Calculated properties

r²SCAN+rVV10 gives Ta_i in InSb-I a nearest-neighbour distance d_NN of Ta (neighbour: In), charge +2 of 3.01 angstrom.